amorphous SiO2 surface with OH at an areal density of 4.1 nm⁻², surface O atom (bonded to Si, and to Mo of the adsorbate; accepting 2 H bonds from O; 0.4 Å below the adsorbate-free surface's top heavy atom) beside reacted Mo(NMe2)4 (turned into C8H25MoN4 (with H from the slab, on O)), coverage 0.69 per nm² / r²SCAN+rVV10 (remark: one small patch, and a learned potential made the glass; the surface is metastable, as it has a lower form; other products may be lower) / oxygen–silicon bond length 1.59 Å / surface–adsorbate O–Mo bond length 2.37 Å / shortest H···acceptor distance among hydrogen bonds accepted from O 1.50 Å